D019 V3Sn in #194
functional: r²SCAN+rVV10
density of states N(E) averaged over approximately E_F ± 0.2 eV: 1.154 states/eV per atom

In5AlP4Sb2 in #25
functional: PBEsol0
calculated bandgap energy: 1.32 eV

ordered Ba0.5Ca0.5CoO4 in #5, at the lattice parameters of BaCaIr2O8
functional: HSE06 hybrid DFT
net magnetic moment μ: 0.17 μB per atom

C5H4P2O3Te2 in #2
functional: rVV10
cell volume per atom: 15.1 Å^3/atom

SiSe2 (silicon diselenide) in #164, -2% axial strain in the [11-20] direction
functional: HSE06+D3
calculated bandgap energy: 0.91 eV
experiment: unstrained SiSe2 (phase not stated): band gap 2.4 eV

Ge6Se5Te in #12
functional: MACE-MPA-0 (machine-learned potential)
bulk modulus B: 33 GPa

Kr (krypton) in #194
functional: TASK
remark: doubtful
orientationally averaged effective hole mass (harmonic average): 3.942 mₑ

C6Cl6 (hexachlorobenzene) in #14, (100) biaxial strain, ε_∥ = +1%, ε_⊥ = 0
functional: rVV10
energy relative to the unstrained structure: 0.316 meV/atom
average of the two in-plane principal stresses (tension taken as positive): 0.291 GPa

Zn3Al2Se6 in #146
functional: r2SCAN meta-GGA
cell volume per atom: 23.9 Å^3/atom

V7Rh in #139, -2% (001) biaxial strain
functional: rMS-RPBEl
cell volume per atom: 13.0 Å^3/atom

MgMnTeO6 in #149, under 8 GPa
functional: DFT (PBEsol)
remark: not the ground state
cell volume per atom: 10.2 Å^3/atom

CoCrS2Br2, isolated sheet
functional: DFT-LDA
electron affinity: 5.70 eV

ordered Zr1.5Ti0.5CSn in #156
functional: HISS+SOC
density of states N(E) averaged over approximately E_F ± 0.2 eV: 0.309 states/eV per atom

Ta2OsIr2NiZn2 in #21, under 5 GPa
functional: DFT (PBEsol)
cell volume per atom: 14.0 Å^3/atom

Ni3AlZn2Ga in #12, (010) biaxial strain, ε_∥ = -2.4%, ε_⊥ = 0
functional: vdW-DF-cx
density of states N(E) averaged over approximately E_F ± 0.2 eV: 0.475 states/eV per atom

Zr2CdN in #63, at the lattice parameters of Zr2ZnN
functional: rev-vdW-DF2
calculated bandgap energy: 0.00 eV